[r2SCAN+rVV10] CuMnPt3 (space group Cmcm) (remark: not the ground state): magnetic moment = 0.90 Bohr magnetons per atom
[r²SCAN] MoCo8 (space group I4/mmm), (001) surface, 3.5 Å film (remark: doubtful: the cell isn't fully relaxed): magnetic moment = 1.69 Bohr magnetons per atom
[r2SCAN+rVV10] Co2Ni3RuTa2 (space group Amm2): magnetic moment = 0.22 Bohr magnetons per atom
[r2SCAN+D3(BJ)] vanadium diselenide (VSe2) (space group Cmce), 2D sheet, 2-layer-thick film: magnetic moment = 0.33 Bohr magnetons per atom
[r²SCAN] CoNiCu2 (space group R3m), (11-20) surface, 3.7 Å film: magnetic moment = 0.67 Bohr magnetons per atom
[GGA-PBEsol] Fe3MnNi (space group R3m) (remark: doubtful): magnetic moment = 0.10 Bohr magnetons per atom
[GGA-PBEsol] Fe2Ir3 (0001) surface (space group R-3m), 10.6 Å thin film: magnetic moment = 0.94 Bohr magnetons per atom
[HSE06] CoFeMnPd (space group P4mm): magnetic moment = 2.24 Bohr magnetons per atom
[HSE06] F6FrRh (space group R-3): magnetic moment = 0.25 Bohr magnetons per atom
[HSE06] lead iron tantalate (Pb2FeTaO6) (space group I4/m), (100) slab, 5.6 Å thin film (remark: not the ground state): magnetic moment = 0.50 Bohr magnetons per atom
[HSE06] Al3Fe2Mn (space group P4/mmm): magnetic moment = 0.48 Bohr magnetons per atom
[HSE06] Fe5Pd2Pt5, film with its surfaces parallel to the (100) planes, slab thickness of about 12 Å, indexed in the ordered cell, Fe atoms nearest the surface replaced with Ni: magnetic moment = 1.40 Bohr magnetons per atom
[r²SCAN] Cs2F4V (001) surface (space group I4/mmm), 7.3 Å thin film (remark: not the ground state): magnetic moment = 0.43 Bohr magnetons per atom
[HSEsol] AgAuMn (110) surface (space group I4mm), 11.8 Å thin film: magnetic moment = 1.53 Bohr magnetons per atom
[GGA-PBEsol] Al2B2Fe2Pd (100) surface (space group Cmmm), 4.3 Å thin film: magnetic moment = 0.36 Bohr magnetons per atom
[HSE06] ScIrCoSn (space group F-43m): magnetic moment = 0.27 Bohr magnetons per atom
[GGA-PBEsol] SbTeU (100) surface (space group P4/nmm), 10.6 Å thin film: magnetic moment = 0.86 Bohr magnetons per atom
[PBEsol+SOC] CuMnSe3Sr (space group P2_1/m): magnetic moment = 0.67 Bohr magnetons per atom
[GGA-PBEsol] Co4Ru3Ni (space group P-4m2): magnetic moment = 0.48 Bohr magnetons per atom
[GGA-PBEsol] C4FeSc3 (010) surface (space group Immm), 8.6 Å thin film: magnetic moment = 0.03 Bohr magnetons per atom
[HSE06] Rb2NiBi2 (space group Cmcm): magnetic moment = 0.00 Bohr magnetons per atom
[rev-vdW-DF2] Co3Ni5 (space group P2/m): magnetic moment = 0.99 Bohr magnetons per atom
[GGA-PBEsol] FeN6Ti5 (space group C2/m) (remark: not the ground state): magnetic moment = 0.32 Bohr magnetons per atom
[GGA-PBEsol] ordered Hf0.75Ti0.25Au (space group Fmm2) (remark: doubtful: two programs disagree under PBEsol): magnetic moment = 0.26 Bohr magnetons per atom